DFT results

compound; space group; theory; free energy of adsorption ΔG_ads of OH [eV]; O₂ evolution overvoltage [V]; Gibbs free energy change for converting adsorbed OH to adsorbed O [eV]; absolute deviation of the OH* → O* reaction free energy from 1.6 eV [eV]
rutile O2Ti; P42/mnm; r2SCAN; 2.23; 1.07; 2.30; 0.70